Within PET-OMAD-S (machine-learned potential), rhombohedral Cu6Ga (space group R-3m, rhombohedral) is found to have a volume of 11.8 Å³/atom.
Pd4Al (space group I4/m) was studied in PBEsol, where its volume equals 14.4 Å³/atom.